1. clean Mo(110), reaction SiMe(NMe2)3 → C7H20N3Si* + H* (by C-H scission; SiMe(NMe2)3 = tris(dimethylamino)(methyl)silane), 1.12 nm² periodic slab model: RPBE//r²SCAN+rVV10 (remark: r2SCAN+rVV10 missed its lab check on barriers) energy barrier with respect to the adsorbed state 0.09 eV, saddle-point energy relative to the isolated reactants 1.36 eV
2. non-crystalline Si₃N₄ with 4.3 surface NH₂ and 4.3 surface NH per square nanometer, reaction AlH3(NMe3) → AlH3* + NMe3 (AlH3(NMe3) = trihydrido(trimethylamine)aluminium), 1.16 nm² periodic slab model: HSE06-D3(BJ)//r²SCAN+rVV10 (remark: r2SCAN+rVV10 missed its lab check on barriers; its edge-sharing tetrahedra may be unusually reactive; one patch of a glass that a learned potential made; the saddle may be that of another motion; the slab has a lower form) energy barrier with respect to the adsorbed state 0.37 eV, saddle-point energy relative to the isolated reactants -0.84 eV
3. hydroxylated ZrO₂ (monoclinic) (-111), 4.5 bridging OH/nm^2, reaction O-H* + O-Hf(NMe2)3* → (O)2Hf(NMe2)2* + HNMe2 (later ligand exchange; following O-H* + Hf(NMe2)4 → O-Hf(NMe2)3* + HNMe2; the grafted Hf is bonded to two O of the surface), 1.33 nm² simulation cell: rev-vdW-DF2//r²SCAN+rVV10 (remark: r2SCAN+rVV10 missed its lab check on barriers; may be largely strain) activation barrier 1.09 eV, reverse reaction barrier relative to the adsorbed product state 1.01 eV
4. Ge(001)-2x1:H, reaction H* + H* → H2(g) (recombinative desorption) with one atom from each of two neighbouring top atoms that aren't dimerised (GeH-H and GeH-H), 2.56 nm² simulation cell: r²SCAN+rVV10 (remark: this method missed its lab check on barriers; a lower path may exist) activation barrier 2.08 eV, reverse reaction barrier relative to the adsorbed product state 2.11 eV
5. Si0.5Ge0.5(100)-(2×1), with one H on each dimer atom, reaction SiH3Me → SiH2Me* + H* (opening one of the surface's Si-Ge bonds; SiH3Me = methylsilane), 1.22 nm² cell: HSE06-D3(BJ)//r²SCAN+rVV10 (remark: r2SCAN+rVV10 missed its lab check on barriers; one random arrangement of the alloy) energy barrier with respect to the adsorbed state 2.03 eV, saddle-point energy relative to the isolated reactants 1.65 eV
6. hydroxylated anatase TiO₂(001) surface with a terminal OH density of 4.7 nm⁻², reaction OH* + CF3COOH → O2CCF3* + H2O (surface group's replacement), 1.28 nm² simulation cell: RPBE//r²SCAN+rVV10 (remark: not checked against measurements; a higher saddle may lie on the way; the saddle covers only a later part of the step) activation energy with respect to the adsorbed reactant 0.57 eV, energy of the transition state above the separated reactants 0.36 eV, reverse reaction barrier relative to the adsorbed product state -0.11 eV, effective energy barrier including the desorption step (largest climb from any state to any later state) 0.74 eV
7. clean α-Al₂O₃(0001), ligand transfer O* + SiF4 → O-SiF3* + F*, which hands F to a top Al atom (originally bonded to 3 O), in-plane supercell area: 1.37 nm2: rev-vdW-DF2//r²SCAN+rVV10 (remark: not checked against measurements; the saddle may be that of another motion) reaction barrier with respect to the adsorbed reactant 0.36 eV, ΔETS (relative to the separated reactants) -1.65 eV, activation barrier in the reverse direction 1.37 eV
8. Si-H-terminated α-cristobalite SiO₂(101) (4.9 groups/nm²), reaction Si-H* + BuSH → Si-SBu* + H2 (BuSH = butanethiol), 1.63 nm² periodic slab model: rev-vdW-DF2//r²SCAN+rVV10 (remark: r2SCAN+rVV10 missed its lab check on barriers) energy barrier with respect to the adsorbed state 1.92 eV, saddle-point energy relative to the isolated reactants 1.54 eV
9. bare Cu(111), reaction HexSH → C6H13S* + H* (by S-H scission; HexSH = hexanethiol), 0.88 nm² cell: optB88-vdW//r²SCAN+rVV10 (remark: r2SCAN+rVV10 missed its lab check on barriers; crowded by its periodic images) energy barrier with respect to the adsorbed state 0.54 eV
10. OH-terminated amorphous HfO₂ (6.7 groups/nm²) after MoF₆ chemisorption to give MoF₅* and F* (optimized product with one O lost from the surface to Mo), reaction MoOF5* + H2 → MoHOF4* + HF, 1.19 nm² periodic slab model: rev-vdW-DF2//r²SCAN+rVV10 (remark: not checked against measurements; a higher saddle may lie on the way; an unconfirmed saddle; one patch of a glass that a learned potential made; the precursor's own reaction is doubtful) energy barrier with respect to the adsorbed state 1.33 eV, saddle-point energy relative to the isolated reactants 1.27 eV
11. otherwise H-terminated 4H-SiC(000-1), reaction SiCl2(g) + CH3* → CH2(SiHCl2)* (insertion in a surface bond) at a surface C atom, with an H-terminated C neighbour, 0.98 nm² supercell: ωB97M-V//r²SCAN+rVV10 with a CCSD(T) cluster correction (remark: not checked against measurements) activation energy with respect to the adsorbed reactant 1.97 eV, energy of the transition state above the separated reactants 1.69 eV, ΔE‡_rev 3.25 eV, overall kinetic barrier (largest cumulative energy climb between any state and a later one) 1.97 eV
12. W(110) with 3.5 F/nm² on the terrace, etch step *WOF + *F → WOF2(g) (the W is an adatom, and takes F from the terrace), in-plane supercell area: 1.13 nm2: RPBE//r²SCAN+rVV10 (remark: not checked against measurements) activation barrier 0.50 eV, activation energy of the reverse reaction, measured from the adsorbed products 0.08 eV
13. clean C54-TiSi₂(001) surface, reaction BuSH → C4H9S* + H* (by C-H scission; BuSH = butanethiol), 1.57 nm² periodic slab model: rev-vdW-DF2//r²SCAN+rVV10 (remark: r2SCAN+rVV10 missed its lab check on barriers; other bonds change too; the slab has a lower form) energy barrier with respect to the adsorbed state 1.02 eV, saddle-point energy relative to the isolated reactants -0.36 eV
14. amorphous InGaZnO₄ with 6.9 OH/nm², reaction C6H6N* + H* → aniline at a full inhibitor layer of aniline (bound by aniline + OH* → C6H6N* + H2O; 4.3 per nm²), 1.16 nm² periodic slab model: HSE06-D3(BJ)//r²SCAN+rVV10 (remark: r2SCAN+rVV10 missed its lab check on layers' densities and losses; one patch of a glass that a learned potential made; the slab has a lower form) activation energy 1.60 eV, energy change of reaction, with the products still adsorbed 0.49 eV, ΔE_rxn (separated products) 1.48 eV, byproduct desorption energy, E_des 1.00 eV
15. β-ZrF₄ (100) surface, ligand transfer F* + Si(CH3)4 → CH3* + SiF(CH3)3, which hands CH3 to a top Zr atom (originally bonded to 6 F), in-plane supercell area: 1.54 nm2: rev-vdW-DF2//r²SCAN+rVV10 (remark: r2SCAN+rVV10 missed its lab check on barriers; a lower path may exist) reaction barrier with respect to the adsorbed reactant 1.49 eV, ΔETS (relative to the separated reactants) 1.13 eV, activation energy of the reverse reaction, measured from the adsorbed products 1.11 eV, overall activation barrier including product desorption (maximum energy increase from any state to a subsequent one) 1.49 eV
16. otherwise H-covered Si(001)-2×1 with rebonded SB steps, reaction Si2H6(g) → SiH3* + SiH3* (dissociative adsorption) at two neighbouring rebonded atoms at a step's foot (bare Si and bare Si), 4.73 nm² cell: RPBE//r²SCAN+rVV10 (remark: r2SCAN+rVV10 missed its lab check on barriers) activation energy with respect to the adsorbed reactant 0.27 eV, energy of the transition state above the separated reactants 0.48 eV, ΔE‡_rev 2.60 eV, overall kinetic barrier (largest cumulative energy climb between any state and a later one) 0.48 eV
17. amorphous WO₃ surface bearing 4.1 OH groups per square nanometer, a model of the native oxide on W metal, reaction O-H* + MoO2Cl2 → O-MoOCl2(OH)*, 1.46 nm² periodic slab model: ωB97M-V//r²SCAN+rVV10 (remark: r2SCAN+rVV10 missed its lab check on barriers; one patch of a glass that a learned potential made) energy barrier with respect to the adsorbed state 0.58 eV, saddle-point energy relative to the isolated reactants -0.25 eV
18. clean Ru(0001), reaction C4H9S* + H2O → BuSH + OH* at a full inhibitor layer of butanethiol (bound by BuSH → C4H9S* + ½ H2; 5.7 per nm²), 1.57 nm² periodic slab model: r²SCAN+rVV10 (remark: this method missed its lab check on layers' densities and losses; a higher saddle may lie on the way) energy barrier with respect to the adsorbed state 1.15 eV, saddle-point energy relative to the isolated reactants 0.91 eV
19. α-AlF3(01-12) with one added AlF3 unit, ligand transfer F* + Si(CH3)4 → CH3* + SiF(CH3)3, which hands CH3 to the added Al atom (originally bonded to 5 F), 1.92 nm² cell: r²SCAN+rVV10 (remark: this method missed its lab check on barriers; a higher saddle may lie on the way; the barrier may be largely the molecule's release from another site) reaction barrier with respect to the adsorbed reactant 1.57 eV, ΔETS (relative to the separated reactants) 0.65 eV, activation energy of the reverse reaction, measured from the adsorbed products 1.66 eV
20. Cu₂O(100) with 5.6×10¹⁴ cm⁻² bridging OH (copper native oxide model), reaction Hf(NEtMe)4 → Hf(NEtMe)3* + NEtMe* (with further changes of bonds; Hf(NEtMe)4 = tetrakis(ethylmethylamido)hafnium), 1.43 nm² periodic slab model: r²SCAN+rVV10 (remark: this method missed its lab check on barriers; a higher saddle may lie on the way; an unconfirmed saddle) energy barrier with respect to the adsorbed state 0.46 eV, saddle-point energy relative to the isolated reactants -1.04 eV
21. pristine (100) surface of TiN, reaction [C5H4N]* + Ru(dmbd)(CO)3 → [C5H4N]Ru(dmbd)(CO)2* + CO (Ru(dmbd)(CO)3 = tricarbonyl(2,3-dimethylbutadiene)ruthenium) at a full inhibitor layer of pyridine (bound by pyridine → C5H4N* + ½ H2; 4.5 per nm²), less one molecule per cell,, 1.78 nm² periodic slab model: optB88-vdW//r²SCAN+rVV10 (remark: not checked against measurements; from a constrained structure, not a true saddle; its electronic state is in doubt) energy barrier with respect to the adsorbed state 4.12 eV
22. clean GaAs(110), reaction AsH3(g) → AsH2* + H* (dissociative adsorption; AsH2 goes to the Ga atom and H to the As atom) at two bonded surface atoms (bare Ga and bare As), 1.35 nm² cell: r²SCAN+rVV10 (remark: this method missed its lab check on barriers) activation energy with respect to the adsorbed reactant 1.19 eV, energy of the transition state above the separated reactants 0.53 eV, ΔE‡_rev 1.26 eV
23. clean InP(110) surface, reaction Mg(C5H5)2(g) → MgC5H5* + C5H5* (dissociative adsorption; MgC5H5 goes to the In atom and C5H5 to the P atom) at two top atoms that surface each other across a trough (bare In and bare P), 1.47 nm² simulation cell: rev-vdW-DF2//r²SCAN+rVV10 (remark: r2SCAN+rVV10 missed its lab check on barriers; a lower path may exist) activation energy referenced to an intermediate 1.12 eV, energy of the transition state above the separated reactants 0.17 eV, reverse barrier height with respect to an intermediate 0.25 eV, overall kinetic barrier (largest cumulative energy climb between any state and a later one) 1.12 eV